First-principles data

Compound & Space group & Functional & Remark & Magnetization M [μB per atom] \\
\hline
trigonal Se & P3121 & PBE & - & 0.00 \\
SnF3 & Fm-3m, #225 & r²SCAN & - & 0.00 \\
SrCrF4 & Cmc2_1, #36 & r2SCAN+rVV10 & - & 0.00 \\
HfNTe & P4/nmm, #129 & r2SCAN+rVV10 & - & 0.00 \\
PrMg2PdSi & I4/mmm, #139 & r²SCAN & 4f moments left out & 0.05 \\
rock-salt tin arsenide & Fm-3m, #225 & r2SCAN+rVV10 & - & 0.00 \\
Co6NiRh & Fm-3m, #225 & r²SCAN & - & 1.63 \\
Ni3Co3O8 & Pmm2, #25 & r2SCAN+U & - & 0.07 \\
Tl3SbS4 & I-43m, #217 & r2SCANh & - & 0.00 \\
Tb2Ir2Al & Immm, #71 & r²SCAN & 4f moments left out & 0.00 \\
Tl4HgTe3 & I222, #23 & r2SCAN+rVV10 & - & 0.00 \\
CrB3Se6 & P63/m & r²SCAN & - & 0.30 \\
La2FeSb4 & P-421m & r²SCAN & - & 0.00 \\
Zr3Rh4Ge4 & Immm, #71 & r²SCAN & - & 0.00 \\
Sm3Y3MoTe2 & P-62m, #189 & r²SCAN & 4f moments left out; the magnetic order is undecided & 0.12 \\
RbAl(SeO4)2 & P-3m1, #164 & r²SCAN & - & 0.00 \\
Ac2MgGeO6 & Fm-3m, #225 & r²SCAN & - & 0.00 \\
cadmium silicon phosphide & I-42d, #122 & PBE & - & 0.00 \\
Pb2OsI6 & P2_1/c, #14 & r2SCAN+rVV10 & - & 0.00 \\
SbICl2 & Pnma, #62 & r2SCAN+D4 & - & 0.00 \\
UTaN3 & Cmcm, #63 & r²SCAN & - & 0.00 \\
HfI3 & P-62m & HSE06 & - & 0.00 \\
LiHoO2 & I41/amd & r²SCAN & 4f moments left out & 0.00 \\
NbRhSi & Pnma, #62 & PBEsol & - & 0.00 \\
CsNaFe2O4 & P21 & PBE & - & 0.00 \\
ordered CuGa0.5Al0.5S2 & P-4m2, #115 & r²SCAN & - & 0.00 \\
TlReOCl5 & C2 & r2SCAN+rVV10 & - & 0.00 \\
ordered CoSe0.5S1.5 & Pm, #6 & r²SCAN & - & 0.33 \\
KSrCoH6 & F-43m & PBE & - & 0.00 \\
IrSi3P3 & R3m, #160 & r²SCAN & - & 0.00 \\
EuBi2O4Br & P4/mmm & r²SCAN & - & 0.00 \\
CrNbF6 & P4/mmm, #123 & r2SCAN+U & - & 0.20 \\